DFT results

formula & space group & case & functional & remark & result \\
\hline
α-cristobalite SiO2(101) with 4.9 single silanols per nm² & - & band of the Si-O stretch of O bonded to Hf and Si (mixed with the O-C stretch of CH2 bonded to C and O; one mode per cell) at the reacting site after the step O-H* + Hf(OEt)4 → O-Hf(OEt)3* + EtOH, 1.6 nm² cell & DFT (PBEsol) & not checked against measurements; the product may have lower forms; rough, from few k-points & IR intensity per cell summed over both in-plane directions 190 km/mol \\
RuO2 & P42/mnm & C migration by the interstitial mechanism, in the fastest direction, along [001] & PBEsol + harmonic transition-state theory on rescaled r2SCAN geometries and vibrations & not checked against measurements; run without spin, though r2SCAN would give the crystal moments; one hop wasn't confirmed by a DFT saddle, so a barrier may be higher; most of the impurity would be trapped at vacancies, so a measured diffusivity would be lower & log₁₀ D (D in m²/s) at 100 °C -19.2; log₁₀ D (D in m²/s) at 400 °C -13.8; log₁₀ D (D in m²/s) at 800 °C -11.3; diffusion activation energy Q (from the slope of the Arrhenius plot at 400 °C) 0.90 eV; log₁₀[D₀/(m² s⁻¹)] at 400 °C -7.0 \\
baddeleyite-type hafnium oxide & - & complex formed by Nb replacing Hf and La replacing Hf (Nb_Hf–La_Hf), charge -1, spin 1/2, about C1 symmetry, nucleus: O with 1 Hf at 2.01 Å, 1 Nb at 2.02 Å and 1 La at 2.39 Å, 2.02 Å from the atom with the most spin & r2SCAN on HSE06 geometries & in a test radical the isotropic part was over 25% off the all-electron value & ¹⁷O isotropic hyperfine coupling constant -0.64 MHz; axial component of the ¹⁷O hyperfine tensor, (A∥ − A_iso)/2 -4.56 MHz \\
In-Ga-Zn oxide (amorphous, 3:1:1 metal atomic ratio) & - & O atom (bonded to 1 In, 1 Ga and 1 Zn; 3.07 Å from the defect) at an O vacancy (charge 0; the missing O was bonded to 2 In and 1 Ga; nearest metals In at 1.6 Å, Ga at 1.7 Å, In at 2.2 Å, In at 3.1 Å and Zn at 3.5 Å) & DFT (r2SCAN) & not checked against measurements; a learned potential made the glass; with the core hole its sign may differ & initial-state O 1s core-level shift (CLS) from the mean O binding energy in the defect-free film -0.19 eV; initial-state O 1s core-level shift (CLS) from the same atom's binding energy in the pristine structure -0.07 eV \\
gaseous Fe(CO)4(N2)⁻ & - & doublet, in loosely held pieces, anion of: tetracarbonyl(dinitrogen)iron & ωB97X-D3(BJ) & - & Fe partial atomic charge (Hirshfeld) -0.16 e; Fe Hirshfeld spin population 0.82 \\
polar Pca2₁ phase of Hf0.5Zr0.5O2 with 6.25 cat.% Ba and 6.25 cat.% W & - & stress-free, one quasi-random Hf14Zr14Ba2W2O64 cell & DFT (r2SCAN) & - & mean static k value at fixed strain 31.5; clamped static relative permittivity along a (long axis) 23.5; κ along b (static, fixed strain) 35.6; low-frequency dielectric constant along [001], the polar axis, at constant strain 35.6 \\
Mg3CdTe4 & P-43m & vanadium (V, which isn't a vacancy) on Mg's site, an ordered alloy & DD-RSH-CAM & this method missed its lab check & upper limit of the stable charge-state range 1 e; lower end of the stable charge-state range 0.00 e \\
Al diffusion along the symmetric tilt grain boundary of hcp Ru with boundary plane (10-11) and tilt axis [1-210] & - & - & DFT (r2SCAN) & this method missed its lab check & excess energy of Al on a substitutional site over the most favorable Al configuration there 0.00 eV; energy of the Al_Ru–v_Ru pair above the most favourable Al configuration there 1.96 eV \\
Sn at the Σ3 [1-10] symmetric tilt grain boundary with (111) boundary plane in bcc W & - & substituting for W, 2.87 solute atoms per nm² & r2SCAN + Landauer transport & this method missed its lab check on pure metals' clean boundaries; may not be converged & increase in resistance-area product over the clean boundary 0.2 fΩ m²; area-specific resistance 1.67 fΩ m²; ⟨R⟩, average electron reflection probability 58.6 %; Landauer conductance per unit area 0.3499 ×10¹⁵ S/m² \\
amorphous In-Ga oxide (In:Ga = 3:1) & - & O atom (neighbours In at 2.06 Å (which has 5 O), In at 2.09 Å (4 O), In at 2.14 Å (6 O); 3.53 Å from the defect) at an O vacancy (charge +2; the missing O was bonded to 3 In; nearest metals In at 2.5 Å, In at 2.6 Å, In at 2.9 Å, Ga at 3.1 Å and In at 3.2 Å) & DFT (r2SCAN) & not checked against measurements; a learned potential made the glass; includes a lasting rearrangement of the glass; without the cell's charged background, about 0.2 eV higher per unit of positive charge; with the core hole its sign may differ & initial-state O 1s core-level shift (CLS) from the mean O binding energy in the defect-free film 0.43 eV; initial-state O 1s core-level shift (CLS) from the same atom's binding energy in the pristine structure 0.33 eV \\
Zn2SnO4 (P4122) with Ce/(Ce+Zn) = 3.12% (7.7×10²⁰ cm⁻³) & - & periodic array of neutral dopants, site beside 4 O, at the undoped r2SCAN lattice & DFT (r2SCAN) & not checked against measurements; the relaxation didn't fully converge & Δ_SOC(EF − EC) for the undoped host with rigid bands at the same electron concentration n 0.000 eV \\
amorphous In-Zn mixed oxide with a molar In-to-Zn ratio of 2:1 & - & In atom (with a share of the trapped electrons; neighbours O at 2.20, 2.26, 2.30 and 2.53 Å; nearest metal Zn at 2.80 Å; 2.45 Å from the defect) at interstitial H (charge -1; as a hydroxyl; nearest metals In at 2.4 Å, In at 2.7 Å, In at 2.7 Å, In at 2.8 Å and Zn at 2.8 Å) & LAK ΔSCF on r2SCAN geometries & not checked against measurements; a learned potential made the glass; the structure isn't a minimum in HSE06; it may ionize in a larger cell; metals trap two of the electrons, and in HSE06 such forms are almost never as stable as charge +1; without the cell's charged background, about 0.2 eV higher per unit of positive charge & In 3d core-level binding energy shift relative to the In average in the defect-free film -0.02 eV \\